With r²SCAN, we obtain for a Ga vacancy near the GaN(0001)/HfO2 interface (depth 1.6 Å in GaN, interface 2 = N-polar (000-1) GaN meeting HfO2, 4 N nearest neighbours) (remark: one site in one model; the defect moves or rebonds away from this site; includes a wider rearrangement of the stack; not converged with the cell's size; the same calculation in HSE06 missed its lab check) a trap energy E_T − E_V for the +4/+2 transition, with respect to the GaN valence band of 0.37 eV. With r²SCAN, we obtain for H_i near the Si3N4/GaN interface, both polar faces of GaN (amorphous Si3N4 side of interface 1, 2.7 Å in, GaN Ga face (0001), bonds to 1 N when q = +2, to 1 Si when q = -1) (remark: one site in one model; the defect moves or rebonds away from this site; its depth differs with its charge; the same calculation in HSE06 missed its lab check) a trap energy E_T − E_V for the +1/-1 transition, with respect to the GaN valence band of 2.34 eV. With r²SCAN, we obtain for an N vacancy near the interface of Al2SiO5 on GaN(0001) (0.8 Å into the GaN from interface 2, the N face, (000-1), of GaN against Al2SiO5, at a site bonded to 3 Ga + 1 Si) (remark: one site in one model; a metastable level in HSE06; includes a wider rearrangement of the stack; the same calculation in HSE06 missed its lab check) a trap energy E_T − E_V for the +3/+2 transition, with respect to the GaN valence band of 0.19 eV and a trap energy E_T − E_V for the +2/+1 transition, with respect to the GaN valence band of 0.16 eV. Calculations on an N vacancy with added H near the interface of SiO2 on the polar faces of GaN (3.9 Å deep in GaN, interface 1, Ga-face (0001) GaN/SiO2) with HISS (remark: one site in one model; the passivant doesn't stay bonded at the defect; the same calculation in HSE06 missed its lab check) yield a trap energy E_T − E_V for the +2/0 transition, with respect to the GaN valence band of 2.58 eV. With HISS, we obtain for a Ga vacancy decorated with H near the interface of an Al2O3 overlayer on GaN(0001) (0.8 Å deep in GaN, interface 1, Ga-face (0001) GaN/Al2O3) (remark: one site in one model; a metastable level in HSE06; includes a wider rearrangement of the stack; a broken-symmetry spin state; the same calculation in HSE06 missed its lab check) a trap energy E_T − E_V for the +1/0 transition, with respect to the GaN valence band of 0.77 eV.